compound  symmetry  system  expt.  functional  calculated energy gap [eV]
cubic aluminium antimonide  -  +2.25% [111] uniaxial strain  unstrained AlSb (F-43m): band gap = 1.6 eV (300 K)  PBE+D3(BJ)  1.12
SrCd2Ga2  I4/mmm  -  -  GGA-PBEsol  0.00